First-principles data

When an isolated neutral In–Hg atom pair (lowest electronic state found, head-on collision, by centre-of-mass energy) is calculated with scalar-relativistic ωB97M-V (remark: not checked against measurements), the minimum approach distance at an energy of 1 eV is 2.323 Å, the minimum approach distance at an energy of 3 eV is 2.106 Å, the minimum approach distance at an energy of 10 eV is 1.833 Å, the minimum approach distance at an energy of 30 eV is 1.573 Å, the minimum approach distance at an energy of 100 eV is 1.285 Å and the minimum approach distance at an energy of 300 eV is 1.023 Å.

When the gas-phase reaction MoOCl2 → MoCl2 + O is calculated with ωB97M(2)//PBE0-D3(BJ) (remark: not checked against measurements), the ΔH_r(T = 298 K) is 673.6 kJ/mol.

We ran BEEF-vdW on rescaled rev-vdW-DF2 geometries on B diffusion into the Si-terminated (112) surface of tetragonal MoSi₂ (1.2 B atoms/nm², from its most stable site on the surface to that up to 2.15 Å deep) (remark: not checked against measurements) and found that its overall activation energy (no ZPE) is 0.25 eV.

When interstitial H next to interstitial H in zinc-blende GaAs (space group F-43m) (charge 0, Cs but nearly D2d symmetry, atom: the other of the defect's two H, with 1 H as neighbours) is calculated with r2SCAN meta-GGA, the on-site force constant along the stiffest axis (all other atoms fixed) is 32.3 eV/Å², the second-largest eigenvalue of the single-atom Hessian (all other atoms frozen) is 1.48 eV/Å², the on-site force constant along the softest direction (all other atoms fixed) is 0.53 eV/Å² and the harmonic zero-point energy difference (H minus D) is 57 meV.

We ran DD-RSH-CAM on Nb on Ge's site in α-GeTe (space group R3m) (remark: spin-orbit coupling matters here, and is left out; less sure for a partly filled d or f shell; a charge may not be stable; this method missed its lab check) and found that its (+/0) level relative to the valence band maximum is 0.09 eV and its (+/0) level's depth below the conduction band minimum is 0.46 eV.

When AlI⁻ formation by electron attachment to gas-phase AlOI with loss of a neutral oxygen atom is calculated with r²SCAN-D4//ωB97X-D3(BJ) (remark: not checked against measurements), the thermodynamic energy threshold E_thr at 0 K is 4.01 eV.

We ran rev-vdW-DF2//r²SCAN+rVV10 on MeSO3H adsorbed on 4H-SiC(0001), with one OH on each top Si atom (coverage 1.02 per nm², intact) (remark: not checked against measurements; an idealized termination) and found that its energy of adsorption, negative when adsorption is favorable is -0.71 eV.

We ran PBEsol + Boltzmann transport with a constant mean free path on cubic Lu₄Rh₇Ge₆ (space group Im3̄m, No. 229) (r2SCAN structure) (remark: not checked against measurements) and found that its transverse Lorentz-force magnetoresistance Δρ/ρ (mean over three axes, B × MFP = 100 T nm) is 2.7 %, its transverse Lorentz-force magnetoresistance Δρ/ρ (mean over three axes, B × MFP = 1000 T nm) is 62 %, its longitudinal orbital MR ratio [ρ(B) − ρ(0)]/ρ(0) at Bℓ = 100 T nm, three-axis mean is 1.4 % and its longitudinal orbital MR ratio [ρ(B) − ρ(0)]/ρ(0) at Bℓ = 1000 T nm, three-axis mean is 19 %.

We ran PBEsol on rescaled r²SCAN geometries on a helium interstitial defect in cubic Al₃Sc (space group Pm3̄m, No. 221) (under 1 bar of He, if no compound forms) (remark: not checked against measurements) and found that its log10 of the equilibrium concentration of dissolved He in atoms per host atom at 100 °C is -45.1, its log10 of the equilibrium concentration of dissolved He in atoms per host atom at 400 °C is -28.1 and its log10 of the equilibrium concentration of dissolved He in atoms per host atom at 800 °C is -20.2.

We ran rev-vdW-DF2 on Rh(CH₂CHCH₂)₃ adsorbed on CH₂CHCH₂-precovered Rh(111) with 1.9 CH₂CHCH₂ per nm² (1.57 nm² cell) and found that its net QTAIM charge on the adsorbate is 0.01 e, its adsorption-induced work function change is -0.58 eV and its top harmonic vibrational frequency of the adsorbed species is 3122 cm⁻¹.

We ran rev-vdW-DF2 on MoCl5 adsorbed on bare CoSi2(111), ending in a Si-Co-Si trilayer (coverage 0.91 per nm², intact) (remark: not checked against measurements; at best metastable, as a reacted form is lower in r2SCAN+rVV10) and found that its energy of adsorption, negative when adsorption is favorable is -2.66 eV.

We ran r2SCAN meta-GGA on V_O near an interface of Hf₀.₅Zr₀.₅O₂/SiO₂/Si(001) (0.8 Å into the amorphous SiO2 from interface 3, the second interface of SiO2 with Hf0.5Zr0.5O2, at a site bonded to 1 Hf + 1 Si + 1 Zr) (remark: one site in one model; the defect moves or rebonds away from this site; not converged with the cell's size; the same calculation in HSE06 missed its lab check) and found that its effective Hubbard correlation energy U of the defect at charge +1 is -1.19 eV.

When wurtzite GaN alloyed with La at 8.33% of the cation sites ((0001) film at +3% biaxial strain, one quasi-random Ga44La4N48 cell, single domain) is calculated with r²SCAN+rVV10, the clamped-ion piezoelectric constant e33 is -0.79 C/m², the e33 − e33^(0), with e33^(0) the clamped-ion term is 2.08 C/m² and the clamped-ion component C33 of the elastic tensor is 379 GPa.

When an O atom (in CHO2; bonded to C, and to Si of the surface) of reacted HCOOH (split into CHO2 (on Si) and H (on O)) on dried amorphous SiO2, with strained, exposed Si and 1.4 free OH per nm² (coverage 0.69 per nm²) is calculated with r²SCAN ΔSCF on r²SCAN+rVV10 geometries (remark: not checked against measurements; one small patch, and a learned potential made the glass; the surface is metastable, as it has a lower form; other products may be lower), the O 1s BE shift (reference: O attached to C in HCOOH vapor) is 0.80 eV, the O 1s BE shift, initial-state part (reference: O bonded to C in gas-phase HCOOH) is 1.99 eV and the final-state contribution to the O 1s core-level shift relative to O bonded to C in gas-phase HCOOH is -1.19 eV.

We ran PBEsol ΔSCF on r²SCAN+rVV10 geometries on a C atom (bonded to O and S, and to Ir of the surface) of intact adsorbed COS on Ir(111), with a quarter layer of O in fcc hollows (2×2) (coverage 0.98 per nm²) (remark: its lab check passed, but had no case like this; at best metastable, as a reacted form is lower) and found that its C 1s core-electron binding energy (CEBE) from E_F on a scale anchored to one measured line is 285.69 eV.

When the reaction HCl(g) → Cl(surface) + 1/2 H2(g) on Si(111):Cl with one Cl on every top-layer Si atom, plus 1.7 adsorbed Cl per nm² (1.15 nm² cell) is calculated with RPBE//r²SCAN+rVV10 (remark: r2SCAN+rVV10 missed its lab check on metals; a rebuilt layer, which a real surface needn't reach), the average reaction energy from zero to this coverage is 1.03 eV.

We ran ωB97M(2)//PBE0-D3(BJ) on the gas-phase reaction Al(N(CH3)2)2(hfac) → Al(CH3NCH2)(hfac) + HN(CH3)2 (hfac: hexafluoroacetylacetonate) (remark: the same calculation in ωB97M-V missed its lab check on main-group barriers; the saddle lies below the separated products) and found that its activation enthalpy of an individual reaction step at 298 K is 233.9 kJ/mol.

We ran rev-vdW-DF2 on r²SCAN+rVV10 geometries on a lone molybdenum (Mo) atom on free-standing pristine monolayer 1H-WSe₂, lattice stretched 6% in both in-plane directions (remark: the same calculation in r2SCAN+rVV10 missed its lab check; may not be converged) and found that its E_TS − E_free atom for penetration through the sheet is -1.41 eV.

When AlHCl(a) → AlH(a) + Cl(a) on the Mo(110) facet is calculated with RPBE//rev-vdW-DF2 (remark: further bonds break past the saddle), the barrier height from the adsorbed reactant to the transition state is 0.67 eV.

We ran transition-state theory on CCSD(T)//PBE0-D3(BJ) on the gas-phase reaction GeMe3(StBu) → GeMe3(SH) + Me2C=CH2 (remark: not checked against measurements) and found that its base-10 logarithm of the high-pressure limiting rate constant (in s⁻¹) at 200 °C is -13.1, its base-10 logarithm of the high-pressure limiting rate constant (in s⁻¹) at 300 °C is -8.4 and its base-10 logarithm of the high-pressure limiting rate constant (in s⁻¹) at 400 °C is -5.0.

When aniline adsorbed on bare TiN(111), ending in Ti (coverage 1.08 per nm², intact) is calculated with vdW-DF2 (remark: the same calculation in r2SCAN+rVV10 missed its lab check; the program warned about an electronic state), the energy of adsorption, negative when adsorption is favorable is -2.60 eV.

When the gas-phase electron-impact dissociative ionization Mo(C₄H₆)(CO)₂ + e⁻ → CO⁺ + Mo(C₄H₆)(CO) + 2e⁻ (ligand: butadiene) is calculated with B2GP-PLYP-D3(BJ)//ωB97X-D3(BJ) (remark: not checked against measurements), the thermodynamic energy threshold E_thr at 0 K is 16.07 eV.

When trigonal RhGe₄ (space group P3₁21, No. 152) (r2SCAN structure) is calculated with HSE06 + Boltzmann transport with a constant mean free path (remark: the same calculation in r2SCAN missed its lab check; so anisotropic that a polycrystal's value can lie far from the mean), the 1/(e·abs(mean R_H)) at 295 K is 0.488 ×10²² cm⁻³ and the μ_H/λ at 295 K (mean free path λ in nm) is 3.45 cm²/(V s).

When SiCl₃CH₃(a) → SiCl₂CH₃(a) + Cl(a) on the (110) face of CsCl-prototype RuSi terminated by both Ru and Si is calculated with r²SCAN+rVV10//rev-vdW-DF2 (remark: the same calculation in rev-vdW-DF2 missed its lab check; DFT didn't follow the whole path), the barrier height from the adsorbed reactant to the transition state is 0.76 eV and the E_TS relative to the gas-phase reactant is 0.15 eV.

When an O vacancy near the interface of amorphous HfO2 on amorphous In3GaZn2O8 (5.1 Å into the amorphous HfO2 from interface 1, total charge +1, reaction: H in the O vacancy → the vacancy + H on a nearby anion) is calculated with HISS + transition-state theory with a kT/h prefactor (remark: one path at one site in one model; may include a change elsewhere in the stack; not checked against measurements), the log10(k_f/s⁻¹) with zero-point energy correction at 125 °C is -22.7 and the log10(k_f/s⁻¹) with zero-point energy correction at 400 °C is -7.9.

We ran CCSD(T)//ωB97X-D3(BJ) on InCl₂(NH₃)⁻ formation by electron attachment to gas-phase InCl₃(NH₃) with loss of a neutral chlorine atom (remark: not checked against measurements) and found that its thermodynamic energy threshold E_thr at 0 K is 1.29 eV.

When a Zn atom (bonded to 4 O; 3.84 Å from the defect) at interstitial H (charge +1; as a hydroxyl; nearest metals Zn at 2.4 Å, In at 2.8 Å, Zn at 2.8 Å, Zn at 2.8 Å and In at 2.9 Å) in amorphous In-Zn-O with In:Zn = 1:5 is calculated with HSE06 on r²SCAN geometries (remark: such values missed their lab check; a learned potential made the glass; includes a lasting rearrangement of the glass), the zinc-67 quadrupolar coupling C_Q is -25.6 MHz.

We ran binary-encounter-Bethe (BEB) theory on Hartree-Fock orbitals with an ωB97M-V threshold on gaseous TaOCl2 (name: dichlorooxotantalum) (remark: not checked against measurements; Hartree-Fock's electronic state may differ from DFT's) and found that its maximum total electron-impact ionization cross section is 10.9 Å² and its electron ionization (EI) cross-section peak energy is 78 eV.

When the dissociative (e,2e) reaction of gas-phase SiOF(OH) leading to neutral SiO(OH) and the F⁺ ion is calculated with r²SCAN-D4//ωB97X-D3(BJ) (remark: not checked against measurements), the thermodynamic energy threshold E_thr at 0 K is 23.69 eV.

We ran PBE0-D3(BJ)//ωB97X-D3(BJ) on gaseous CFCl2I (name: dichlorofluoroiodomethane) and found that its ionisation energy (vertical) is 9.86 eV and its AIE is 9.74 eV.

When Ge_Ta at the (0001) stacking fault in hexagonal TaSi₂ (space group P6₂22, No. 180) (with a shift of 1/6[2-1-10]) is calculated with RPBE on r²SCAN geometries (remark: not checked against measurements; a lower structure may be missing), the ΔE_seg (site adjacent to the fault plane, nearest position, negative = segregation favored) is -0.132 eV.

When Sb-doped Si₃Ge (P-4m2, 2.08% of Ge sites substituted, 2.5×10²⁰ cm⁻³) (ordered alloy, periodic array of neutral dopants, at the undoped r2SCAN lattice, no spin-orbit coupling) is calculated with TASK on r²SCAN geometries (remark: not checked against measurements), the root-mean-square matrix element for electron scattering by dopants, multiplied by the cell volume, at wavevector transfer 0.38 Å⁻¹ and 0.18 eV from the band edge is 25 eV Å³.